Calculated properties

When Ta₂C deposited on ZnO (101̄0) is calculated with DFT (r2SCAN), the interfacial energy σ is -1.70 J/m^2. When TaAl₃ deposited on 6H-SiC (0001̄) is calculated with DFT (r2SCAN), the interfacial energy σ is 1.68 J/m^2. When NiSi deposited on Si (001), with Pd segregated at the interface is calculated with DFT (r2SCAN), the interfacial energy σ is 1.08 J/m^2. We ran DFT (r2SCAN) on ScGa deposited on GaN (0001̄) and found that its interfacial energy σ is -0.62 J/m^2. When ScIr₂ deposited on AlN (0001̄) is calculated with DFT (r2SCAN), the interfacial energy σ is 1.34 J/m^2. We ran DFT (r2SCAN) on CoGa deposited on Ge (111) and found that its interfacial energy σ is 0.87 J/m^2. We ran DFT (r2SCAN) on Hf₃Si₂ deposited on Si (111), with B segregated at the interface and found that its interfacial energy σ is 0.90 J/m^2. We ran DFT (r2SCAN) on Pd₅In₃ deposited on Cd₂SeTe (110) and found that its interfacial energy σ is 0.65 J/m^2. When TaC on AlP(001) is calculated with DFT (r2SCAN), the interfacial energy σ is 1.02 J/m^2. We ran DFT (r2SCAN) on AuPb₂ deposited on GaN (0001) and found that its interfacial energy σ is 1.44 J/m^2. When α-FeSi₂ deposited on Si (001), with Mo segregated at the interface is calculated with DFT (r2SCAN), the interfacial energy σ is 1.15 J/m^2. When Pd2B on GaP(001) is calculated with DFT (r2SCAN), the interfacial energy σ is 0.63 J/m^2. We ran DFT (r2SCAN) on RuO2 on GaAs(110) and found that its interfacial energy σ is -2.04 J/m^2. When TiB deposited on Si (001) is calculated with DFT (r2SCAN), the interfacial energy σ is 1.33 J/m^2. When MoIr₃ deposited on Ge (001) is calculated with DFT (r2SCAN), the interfacial energy σ is 1.13 J/m^2. We ran DFT (r2SCAN) on MoSi₂ deposited on Si (110), with S segregated at the interface and found that its interfacial energy σ is 1.50 J/m^2. We ran DFT (r2SCAN) on AuCu on InAlAs2(001) and found that its interfacial energy σ is 0.56 J/m^2. We ran DFT (r2SCAN) on the interface between copper and lead and found that its interfacial energy γ is 0.447 J/m^2 and its work of separation W_sep is 1.421 J/m^2. When CoSi deposited on AlSb (110) is calculated with DFT (r2SCAN), the interfacial energy σ is 1.57 J/m^2. When TiPt₈ deposited on AlP (001) is calculated with DFT (r2SCAN), the interfacial energy σ is -0.20 J/m^2. When VIr3 on AlGaN2(0001) is calculated with DFT (r2SCAN), the interfacial energy σ is 2.32 J/m^2. When Rh2Si on Si(001), with segregated Pt is calculated with DFT (r2SCAN), the interfacial energy σ is 0.16 J/m^2. We ran DFT (r2SCAN) on Hf₃Rh₅ deposited on AlP (001) and found that its interfacial energy σ is 0.90 J/m^2. When La₃In deposited on F-terminated diamond (001) is calculated with DFT (r2SCAN), the interfacial energy σ is -3.70 J/m^2. We ran DFT (r2SCAN) on Mo₂S₃ deposited on AlN (101̄0) and found that its interfacial energy σ is 1.82 J/m^2. When Ta5Si3 on AlN(0001) is calculated with DFT (r2SCAN), the interfacial energy σ is 2.85 J/m^2. When Pt₅Ga₃ deposited on InAlAs₂ (001) is calculated with DFT (r2SCAN), the interfacial energy σ is 0.49 J/m^2. We ran DFT (r2SCAN) on WIr deposited on InGaP₂ (110) and found that its interfacial energy σ is 1.00 J/m^2. When Zr₅Si₃ deposited on Ga₂AsSb (110) is calculated with DFT (r2SCAN), the interfacial energy σ is 0.17 J/m^2. We ran DFT (r2SCAN) on VRh on c-BN(110) and found that its interfacial energy σ is 3.29 J/m^2. We ran DFT (r2SCAN) on Zr₂Si deposited on AlN (0001) and found that its interfacial energy σ is 1.90 J/m^2. When NbCrN deposited on ZnO (0001) is calculated with DFT (r2SCAN), the interfacial energy σ is -2.92 J/m^2.